Calculated properties

Crystal & Space group & System & Functional & Surface energy [J/m²] \\
\hline
Mg$_{2}$N$_{3}$Ta & C2/m & (10$\bar{1}$) surface & DFT (r2SCAN) & 1.3 \\